| compound | system | theory | max. bond angle C-Mo-S [deg] |
|---|---|---|---|
| gaseous Mo(CO)4(SMe2)⁺ | doublet, cation of: tetracarbonyl(dimethyl sulfide)molybdenum | ωB97X-D3(BJ) | 173 |